simple cubic Bi (Pm-3m) | DFT-PBEsol (remark: doubtful: it includes the strain energy of another functional's geometry) | energy relative to the R-3m phase: 32.83 meV atom⁻¹
zinc-blende GaP (F-43m) | WC (remark: doubtful: it includes the strain energy of another functional's geometry) | energy relative to the R-3m phase: -127.5 meV atom⁻¹
nickel(II) chloride (Fm-3m) | DFT (r2SCAN) (remark: doubtful: it includes the strain energy of another functional's geometry) | energy relative to the R-3m phase: 765.3 meV atom⁻¹
ordered Mg0.75Zn0.25O (Pm-3m) | RPBE+D3 | energy relative to the R-3m phase: 0.12 meV atom⁻¹
MgS2 (R-3m), initially C2/m | PBE+D3(BJ) | energy relative to the R-3m phase: 0.00 meV atom⁻¹
silver bismuth sulfide (R-3m), initially P-3m1 | RPBE (remark: doubtful: it includes the strain energy of another functional's geometry) | energy relative to the R-3m phase: 0.31 meV atom⁻¹
Cu3Au-type AuAg3 | EAM (force field) | energy relative to the R-3m phase: 17.05 meV atom⁻¹
BaMgC2O6 (R-3c) | revPBE (remark: doubtful: it includes the strain energy of another functional's geometry) | energy relative to the R-3m phase: -5.46 meV atom⁻¹
magnesium peroxide (P42/mnm) | PET-OMat-S (machine-learned potential) | energy relative to the R-3m phase: 566.8 meV atom⁻¹
alpha-ScHO2 | rev-vdW-DF2 | energy relative to the R-3m phase: -57.91 meV atom⁻¹
HfZrO4 (I41/a) | vdW-DF-cx (remark: doubtful: it includes the strain energy of another functional's geometry) | energy relative to the R-3m phase: -21.20 meV atom⁻¹
cadmium chloride (P-3m1) | DFT-PBE (remark: doubtful: it includes the strain energy of another functional's geometry) | energy relative to the R-3m phase: 0.98 meV atom⁻¹
HfSnO4 (Cmmm) | DFT-PBEsol | energy relative to the R-3m phase: -117.8 meV atom⁻¹
O2-LCO | DFT-PBE | energy relative to the R-3m phase: 18.56 meV atom⁻¹
antimony (Im-3m) | DFT (LDA) | energy relative to the R-3m phase: 216.5 meV atom⁻¹
wurtzite magnesium oxide (P63mc) | MACE-MPA-0 (machine-learned potential) | energy relative to the R-3m phase: 12.98 meV atom⁻¹